r2SCAN meta-GGA gives As2Fe2K2O9 in P-1, No. 2 a theoretical E_CBM − E_VBM over the mesh k-points only (may exceed the true Eg, taken as 0 if below 0.1 eV) of 2.44 eV.